DFT results

r2SCAN gives an O atom (neighbours Ga at 1.85 Å (which has 4 O), Ga at 1.86 Å (5 O), Zn at 2.08 Å (4 O); 3.37 Å from the defect) at an O vacancy with one H 3.9 Å away (charge -1; as H on metal; the missing O was bonded to 1 In and 2 Ga; the metals nearest to the vacant site are In at 1.4 Å, Ga at 1.7 Å, Zn at 2.2 Å, Ga at 2.8 Å and Zn at 3.6 Å) in amorphous 1:2:1 indium-gallium-zinc oxide (remark: such values missed their lab check; a learned potential made the glass; metals trap two of the electrons, and in HSE06 such forms are almost never as stable as charge +1) a quadrupole coupling C_Q of ¹⁷O of 4.30 MHz and a field-gradient asymmetry η of 0.60. HSE06 predicts that aluminum-site silver in w-AlN (charge +1, spin 3/2, about C3v symmetry, nucleus: Al with 4 N at 1.87 to 1.89 Å, 3.17 Å from the atom with the most spin, mean of 6 alike) has a quadrupole coupling eQVzz/h of ²⁷Al of -2.99 MHz, a field-gradient asymmetry η of 0.87, a net spin on the atom (in its Voronoi cell) of 0.003 electrons, a net s spin on the atom (in its PAW sphere) of -0.002 electrons, a net p spin on the atom (in its PAW sphere) of -0.003 electrons and a net d spin on the atom (in its PAW sphere) of 0.004 electrons. DD-r2SCAN predicts that C on Si's site next to interstitial Fe in diamond cubic Si (space group Fd-3m) (net spin 3 μB at charge +1 and 2 μB at charge 0, in a metastable form at charge 0) (remark: the pair isn't bound at some charges; such barriers missed their lab check, and real ones can be far lower) has a Marcus capture barrier (electron capture at charge +1) of 0.07 eV and a Marcus capture barrier (hole capture at charge 0) of 1.18 eV. RPBE ΔSCF on r2SCAN+rVV10 geometries gives a Hf atom (in C6H18HfN3; bonded to 3 N, and to 2 O of the surface) of the adsorbed product of the step Hf(NMe2)4 → Hf(NMe2)3* + NMe2* on half-monolayer (2×1) phase of O in triply coordinated sites on W(110) (adsorption density 0.88 nm⁻²) (remark: its lab check passed, but had no case like this; its calibration, in a metal, may not carry over; the product may have lower forms; less sure for a transition metal in a compound) a core-level Hf 4f7/2 binding energy (from the Fermi level, calibrated to one measured line) of 15.49 eV. PBEsol predicts that N diffusion along the Σ19 (116)[1-10] symmetric tilt grain boundary in bcc Mo (remark: the same calculation in r2SCAN missed its lab check) has a migration barrier of the interstitial N (along [1-10]) of 0.83 eV and a migration barrier of the interstitial N (along [33-1]) of 2.65 eV. transition-state theory on RPBE with PBEsol's prefactor predicts that an isolated Ag adatom on V(110) (remark: the same calculation in r2SCAN+rVV10 missed its lab check on barriers; the slab's magnetism may be an artefact; only a scale, as the barrier is under 3 kT) has a rate per path of hopping in the easiest direction (400 °C) of 7.6e+10 s⁻¹. HSE06 gives silicon-site boron next to silicon-site titanium in beta-Si3N4 (charge 0, spin 1/2, about Cs symmetry, nucleus: N with 1 B at 1.57 Å and 2 Si at 1.73 Å, 2.55 Å from the atom with the most spin, mean of 2 alike) a principal ¹⁴N hyperfine value (smallest in size) of 2.14 MHz, a principal ¹⁴N hyperfine value (middle in size) of 2.20 MHz, a principal ¹⁴N hyperfine value (largest in size) of 8.55 MHz and a core-polarization part of the isotropic ¹⁴N hyperfine coupling of -1.92 MHz. r2SCAN+rVV10 gives one H2O molecule in amorphous GeO2 (at one cell's bottleneck, centred 2.01 Å from the nearest atom of the undisturbed glass, closest contact H to O 1.93 Å, at the transition state) (remark: a learned potential made the glass; one of the path's saddles is unconfirmed, so the barrier may be too low; a lower path may be missing) a harmonic wavenumber of the guest with the glass held still (highest mode) of 3770 cm-1, a harmonic wavenumber of the guest with the glass held still (2nd highest mode) of 3680 cm-1, a harmonic wavenumber of the guest with the glass held still (3rd highest mode) of 1550 cm-1, a harmonic wavenumber of the guest with the glass held still (4th highest mode) of 660 cm-1, a harmonic wavenumber of the guest with the glass held still (5th highest mode) of 560 cm-1 and a harmonic wavenumber of the guest with the glass held still (6th highest mode) of 330 cm-1. RPBE//rev-vdW-DF2 gives Al-terminated NiAl(100) slab with adsorbed cyclo[C(CHCH2)CCCHCH] (remark: the same calculation in rev-vdW-DF2 missed its lab check) a formation energy (against CH4(g) and H2(g)) of 8.47 eV. RPBE//rev-vdW-DF2 gives CH3CH2OH adsorbed on (111)-oriented rhodium after prior adsorption of 1.9 C₅H₅ groups per nm² (surface cell area 1.57 nm²) (remark: the same calculation in rev-vdW-DF2 missed its lab check on clean surfaces) an adsorption energy (negative if bound) of 0.25 eV. HSE06 on r2SCAN geometries gives a Ga atom (bonded to 4 O; 3.52 Å from the defect) at an O vacancy (charge +2; the missing O was bonded to 2 Ga and 1 Zn; nearest metals Zn at 2.5 Å, Ga at 2.9 Å, Ga at 2.9 Å, Zn at 2.9 Å and Ga at 3.1 Å) in amorphous Ga-Zn mixed oxide with a molar Ga-to-Zn ratio of 1:1 (remark: such values missed their lab check; a learned potential made the glass; includes a lasting rearrangement of the glass) a quadrupole coupling C_Q of ⁷¹Ga of 24.7 MHz. RPBE-D3//r2SCAN+rVV10 predicts that acetylacetone (enol) adsorbed on GaN(0001), with three F for every four top Ga atoms (intact molecule, surface coverage 0.95 nm^-2) (remark: not checked against measurements; the slab has an unscreened polarization field; a bond of the surface opens) has an adsorption energy (negative if bound) of -2.35 eV. rev-vdW-DF2 predicts that the decomposition of chemisorbed or physisorbed CH3N to surface-bound CH2N and H on Co/Si-terminated CoSi2(110) (remark: not checked against measurements) has a reaction energy (each species adsorbed separately) of 0.74 eV. r2SCAN on HSE06 geometries predicts that titanium-site manganese in tetragonal SrTiO3 (space group I4/mcm, tetragonal) (charge -2, spin 5/2, about Ci symmetry, nucleus: O with 1 Ti at 1.81 Å, 1 Mn at 2.08 Å and 4 Sr at 2.66 to 2.85 Å, 2.08 Å from the atom with the most spin, mean of 6 alike) (remark: some of the distortion may be the host's own) has a net spin on the atom (in its Voronoi cell) of 0.045 electrons. r2SCAN+rVV10 gives one He atom on free-standing pristine hexagonal bilayer SiO2 (in its well within the opening) a widening of the opening (mean in-plane move of the nearest O atoms away from the guest) of 0.01 Å and a widening of the opening (mean in-plane move of the nearest Si atoms away from the guest) of 0.00 Å. PBEsol gives sulfur-site oxygen next to sulfur-site phosphorus in 2H-MoS2 (space group P63/mmc, hexagonal) (2H stacking, experimental cell dimensions, defect charge -1, trigonal C3v configuration) a mean distance from O to 3 Mo neighbours (for the defect's O) of 2.058 Å and a mean distance from P to 3 Mo neighbours (for the defect's P) of 2.445 Å. r2SCAN on HSE06 geometries predicts that oxygen-site fluorine next to gallium-site iron in beta-Ga2O3 (space group C2/m, monoclinic) (charge +1, spin 5/2, on the O site with 3 Ga at a mean 1.91 Å and the Ga site with 6 O at a mean 2.00 Å, about C1 symmetry, nucleus: O with 3 Ga at 1.87 to 2.14 Å and 1 Fe at 2.02 Å, 2.02 Å from the atom with the most spin) has a quadrupole coupling eQVzz/h of ¹⁷O of -2.46 MHz and a net spin on the atom (in its Voronoi cell) of 0.106 electrons. PBEsol on HSE06 geometries gives hafnium-site vanadium in hafnon (HfSiO4) (charge -2, spin 3/2, about C2v symmetry, nucleus: Si with 4 O at 1.60 to 1.64 Å, 3.49 Å from the atom with the most spin, mean of 2 alike) a net spin on the atom (in its Voronoi cell) of 0.004 electrons. r2SCAN+rVV10 on r2SCAN geometries predicts that Ag interstitial in amorphous SiOCN with an H content of 11% (defect charge +1, ensemble average over cells) (remark: not checked against measurements; the glass is a bond-switching model) has a barrier to migrate 10 Å from its lowest site of 0.91 eV. r2SCAN predicts that a free-standing (110) slab, 2.2 nm thick, of Os2Al3 (space group I4/mmm, tetragonal) (10-layer slab at 300 K, current in the [1-10] direction, from site projections within atomic spheres) has a share of the ballistic conductance (layer 1 from the top, Al/Os) of 20.2 %, a share of the ballistic conductance (layer 2 from the top, Al/Os) of 8.6 %, a share of the ballistic conductance (layer 3 from the top, Al/Os) of 6.8 %, a share of the ballistic conductance (layer 4 from the top, Al/Os) of 7.4 % and a share of the ballistic conductance (layer 5 from the top, Al/Os) of 7.0 %. r2SCAN + T-matrix and Boltzmann transport gives Cu on Si's site in 3C-SiC (space group F-43m) (charge -1, 2 unpaired electrons, no free-carrier scattering, 1e20 defects/cm³) (remark: this method missed its lab check on dopants that give free carriers; the defect's scattering is probably a little low; leaves out scattering by the defect's spin or reorientation; may not be converged in the phonon mesh; rough, as its electronic state depends on the k-points; sensitive to a small gap between the defect's levels) a reduction of the lattice thermal conductivity at 300 K of 73 % and an added thermal resistivity at 300 K of 5.3 m K/kW. LAK on r2SCAN geometries predicts that an In atom (with a share of the trapped electrons; neighbours O at 2.10, 2.18 and 2.40 Å; H at 2.11 Å; nearest metal In at 2.82 Å; 1.4 Å from the defect) at an O vacancy with one H 2.6 Å away (charge -1; as H on metal; the missing O was bonded to 2 In and 1 Ga; the metals nearest to the vacant site are In at 1.4 Å, In at 1.9 Å, Ga at 2.2 Å, In at 3.4 Å and In at 3.4 Å) in amorphous In-Ga mixed oxide with a molar In-to-Ga ratio of 2:1 (remark: such values missed their lab check, which had only other elements; a learned potential made the glass; metals trap two of the electrons, and in HSE06 such forms are almost never as stable as charge +1) has a quadrupole coupling C_Q of ¹¹⁵In of -363 MHz and a field-gradient asymmetry η of 0.50. HSE06 predicts that C on B's site next to interstitial H in BN (space group F-43m) (charge +1, spin 1/2, about C3v symmetry) has a net spin on all the B atoms of 0.11 electrons, a net spin on all the C atoms of 0.46 electrons, a net spin on all the H atoms of 0.11 electrons and a net spin on all the N atoms of 0.32 electrons. LAK ΔSCF on r2SCAN geometries predicts that an O atom (neighbours Ga at 1.81 Å (which has 4 O), Ga at 1.82 Å (4 O), Zn at 2.07 Å (4 O); 3.41 Å from the defect) at an O vacancy (charge 0; the missing O was bonded to 2 Ga and 1 Zn; nearest metals Ga at 1.2 Å, Ga at 1.6 Å, Zn at 2.5 Å, Ga at 3.1 Å and Ga at 3.3 Å) in amorphous Ga-Zn mixed oxide with a molar Ga-to-Zn ratio of 5:1 (remark: not checked against measurements; a learned potential made the glass) has a core-level O 1s binding-energy shift (relative to its element's mean in the defect-free film) of -0.36 eV.